Simulation summary

crystal, symmetry, theory, result
zinc germanium phosphide, P-4m2, r²SCAN, minimum Zn–P interatomic distance 2.34 angstrom; minimum Ge–P interatomic distance 2.35 angstrom
Ti2CN, R-3m, r²SCAN, minimum Ti–C interatomic distance 2.13 angstrom; minimum Ti–N interatomic distance 2.15 angstrom
YNaP2S6, P-1, r²SCAN, minimum P–S interatomic distance 2.01 angstrom; minimum Y–S interatomic distance 2.78 angstrom; minimum Na–S interatomic distance 2.86 angstrom
La3CrN5, I4/mcm, r²SCAN, minimum Cr–N interatomic distance 1.72 angstrom; minimum La–N interatomic distance 2.52 angstrom
GaFeMnO4, Imma, r2SCAN+U, minimum Ga–O interatomic distance 2.00 angstrom; minimum Mn–O interatomic distance 2.01 angstrom; minimum Fe–O interatomic distance 2.03 angstrom
Ag3CoF6, P21/c, r2SCAN+U, minimum Co–F interatomic distance 1.88 angstrom; minimum Ag–F interatomic distance 2.36 angstrom
Sm2O2CN2, P-3m1, r²SCAN, minimum C–N interatomic distance 1.23 angstrom; minimum Sm–O interatomic distance 2.30 angstrom
cotunnite-type thorium disulfide, -, r²SCAN, minimum Th–S interatomic distance 2.82 angstrom